Calculated properties

With HSE06, we obtain for Si-site Hg in β-Si3N4 (charge -1, spin 1/2, about Cs symmetry, nucleus: Si with 4 N at 1.69 to 1.73 Å, 1.69 Å from the atom with the most spin) (remark: the isotropic part lacks core polarization) a principal ²⁹Si hyperfine value (smallest in size) of 6.84 MHz, a principal ²⁹Si hyperfine value (middle in size) of 13.5 MHz and a principal ²⁹Si hyperfine value (largest in size) of 13.7 MHz.